ordered Mg0.25Hg0.25Zn0.5Te (space group I-4), gallium at the zinc position (site 1 of 2), 1 in 8
functional: HSE06 hybrid DFT
remark: doubtful
net spin moment of the cell: 0.250 μB
largest spin moment on one atom: 0.060 μB

GaPOS3 (space group P1), chlorine at the oxygen position, 16.7% Cl
functional: PBEsol+D3
net spin moment of the cell: 1 μB
largest spin moment on one atom: 0.347 μB

Cs3H2F (space group P-3m1), neutral Cs interstitial, 24-atom cell
functional: r2SCAN meta-GGA
net spin moment of the cell: 1 μB
largest spin moment on one atom: 0.035 μB

VNiO4 (space group Imma), tin at the vanadium position, 1 in 6
functional: EV93
net spin moment of the cell: 4.992 μB
largest spin moment on one atom: 0.782 μB

TiHf2S4Se2 (space group P-3m1), chlorine at the sulfur position (next to 3 Ti), 25% Cl
functional: r2SCAN+D3(BJ)+SOC
net spin moment of the cell: 1 μB
largest spin moment on one atom: 0.860 μB
largest orbital moment on one atom, in size: 0.028 μB

Ga7P4Sb3 (space group Cm), neutral Sb vacancy (site 2 of 3), 42-atom cell
functional: r2SCAN+rVV10
remark: doubtful: the moment doesn't fit the electron count, so bands are partly filled on this k-mesh
net spin moment of the cell: 0.852 μB
largest spin moment on one atom: 0.095 μB

WUB4 (space group Cmmm), neutral interstitial oxygen atom, 24-atom cell
functional: r2SCAN meta-GGA
remark: doubtful
net spin moment of the cell: 6.273 μB

ordered Sc0.5Al0.5N (space group Pmm2), neutral nitrogen vacancy defect (site 6 of 6), 48-atom cell
functional: r2SCAN meta-GGA
remark: doubtful
net spin moment of the cell: 0.260 μB
largest spin moment on one atom: 0.022 μB

HZn2BO4 (space group P2_1), neutral zinc vacancy defect (site 2 of 2), 32-atom cell
functional: DFT-LDA
net spin moment of the cell: 2 μB
largest spin moment on one atom: 0.302 μB

ZnNiLa2O6 (space group C2/m), neutral lanthanum vacancy defect, 40-atom cell
functional: DFT (PBEsol)
remark: doubtful
net spin moment of the cell: 3 μB

AlCaB3O7 (space group Cmme), cadmium at the aluminum position, 1 in 4
functional: TASK
net spin moment of the cell: 0.999 μB
largest spin moment on one atom: 0.238 μB

CoO8Cl2, sulfur at the chlorine position in a sheet, 1 in 6
functional: DFT (PBEsol)
net spin moment of the cell: 10 μB
largest spin moment on one atom: 2.625 μB

MgC2O4 (space group P2_1/c), lithium at the magnesium position, 1 in 4
functional: DFT (PBEsol)
net spin moment of the cell: 1 μB
largest spin moment on one atom: 0.112 μB

SnGeSi2O8 (space group P2), Fe substituting for Sn, 1 in 4
functional: SCAN+rVV10
net spin moment of the cell: 4.001 μB
largest spin moment on one atom: 3.283 μB

NaKTeBr6 (space group P312), neutral native sodium interstitial, 27-atom cell
functional: r2SCAN meta-GGA
net spin moment of the cell: 1 μB
largest spin moment on one atom: 0.148 μB

ordered AgCl0.5Br0.5 (space group I-42d), sulfur at the chlorine position, 1 in 8
functional: HSE06 hybrid DFT
remark: doubtful
net spin moment of the cell: 1 μB
largest spin moment on one atom: 0.295 μB

CuAsF5 (space group C2/c), Cl substituting for F (next to 1 As), 1 in 20
functional: MGGAC
remark: not the ground state
net spin moment of the cell: 3.99 μB
largest spin moment on one atom: 0.818 μB

ordered Cd0.5Hg0.25Zn0.25S (space group I-4), neutral mercury vacancy defect, 32-atom cell
functional: DFT-LDA
remark: doubtful
net spin moment of the cell: 0.238 μB
largest spin moment on one atom: 0.021 μB

tetragonal PbTiO3 (space group P4mm), Si substituting for O (1-fold site), 1 in 18
functional: r2SCAN+rVV10
net spin moment of the cell: 2 μB
largest spin moment on one atom: 0.521 μB

InAl2P3 (space group P3m1), Zn substituting for Al (site 4 of 4), 1 in 16
functional: HSE06 hybrid DFT
remark: doubtful
net spin moment of the cell: 0.000 μB
largest spin moment on one atom: 0.000 μB

B2 AlFe, copper at the aluminum position, 1 in 16
functional: EV93
remark: doubtful
net spin moment of the cell: 10.94 μB

LaCuS2 (space group P21/c), As substituting for S (3-fold site), 1 in 16
functional: DFT (PBEsol)
remark: doubtful
net spin moment of the cell: 0.192 μB
largest spin moment on one atom: 0.035 μB

BaSb2B2O7 (space group R32), mercury at the boron position, 1 in 6
functional: r2SCAN+D3(BJ)-ATM
net spin moment of the cell: 1 μB
largest spin moment on one atom: 0.157 μB

SnCs2Cl6 (space group P-3m1), neutral chlorine vacancy defect, 27-atom cell
functional: r2SCAN meta-GGA
net spin moment of the cell: 1 μB
largest spin moment on one atom: 0.241 μB